DFT results

When beta-YPS (under +2.25% shear between [010] and [100]) is calculated with DFT (PBE), the mean distance to the nearest neighbour is 1.759 Å, the shortest distance from Y to its first shell of neighbours is 2.239 Å and the longest distance from Y to its first shell of neighbours is 2.343 Å.

When Pb3MgS4 (R-3m) is calculated with DFT (PBEsol), the density is 6.802 g/cm³, the mean distance to the nearest neighbour is 2.836 Å, the lattice constant a is 4.037 Å, the lattice constant c is 40.17 Å and the mean distance from the Mg site to its 6 nearest neighbours is 2.693 Å.

When monoclinic GeSiN2O (Cm, No. 8) (under uniaxial strain of +3% in the [010] direction, other dimensions fixed) is calculated with CHGNet 0.3.0+D3(BJ) (machine-learned potential), the energy relative to the unstrained cell is 5.503 meV/atom and the uniaxial stress, positive in tension is 4.687 GPa.

When β-elemental tin (I4_1/amd, No. 141) is calculated with DFT (r2SCAN), the density of states within about 0.2 eV of the Fermi level is 0.458 states/eV per atom and the mean Fermi velocity is 13.13 10⁵ m/s.